Calculated properties

- NbAs (I41md): r²SCAN ρ_calc 7.92 g/cm^3, decomposition energy ΔEd (compound minus competing phases) -107 meV/atom, crystal binding energy relative to isolated atoms 5.44 eV atom⁻¹, DOS at the Fermi level 0.06 per eV per atom [expt.: density = 7.93 g/cm³ (tetragonal)]